First-principles data

Compound & Space group & Case & Method & Remark & Result & experimental value \\
\hline
CsLuSi4Te10 & I-4 & - & DFT-r2SCAN & - & density ρ 3.64 g/cm^3; decomposition energy ΔEd (compound minus competing phases) 79 meV atom⁻¹; E_coh 3.31 eV per atom & - \\
Sr2SnTe4 & Ama2 & - & r2SCAN+rVV10 & - & calculated band gap 1.13 eV & - \\
silica sodalite (SiO2) & Im-3m & (110) surface & DFT-r2SCAN & - & ionization potential 8.44 eV & SiO2 (amorphous): ionisation energy = 9.4 eV \\
BaY2SiO3N2 & Fmmm & - & PBE0 & - & volume per atom 13.2 Å³/atom & - \\
RhPt6Ge & Amm2 & - & DFT-r2SCAN & - & B0 228 GPa & - \\
KBiO2 & C2/c & - & BEEF-vdW & - & density ρ 5.59 g/cm^3; decomposition energy ΔEd (compound minus competing phases) -35 meV atom⁻¹ & - \\
Y3Zr2Sn2Sb & Cmcm & (100) face & RPBE & on the Y side of (100), next to Y and Zr & RPBE dissociative adsorption energy of CH4 (adjacent fragments) -0.43 eV & - \\
mercury gallium sulfide & I-42m & - & DFT-r2SCAN & - & formation enthalpy -0.66 eV per atom & - \\
ordered Cs0.5Rb0.5CO2 & P2_1/c & - & r2SCAN+rVV10 & - & density ρ 3.66 g/cm^3; decomposition energy ΔEd (compound minus competing phases) 32 meV atom⁻¹; E_coh 5.26 eV per atom & - \\
CaLa4Te4 & I4/m & - & DFT-r2SCAN & - & formation enthalpy -1.54 eV per atom & - \\
RbLaO(CO3) & P-6m2 & - & DFT-PBEsol & - & density ρ 4.46 g/cm^3; decomposition energy ΔEd (compound minus competing phases) 62 meV atom⁻¹ & - \\
Cs2LiGaAs2 & Pmma & - & HSE06+D3 & - & calculated band gap 0.32 eV & - \\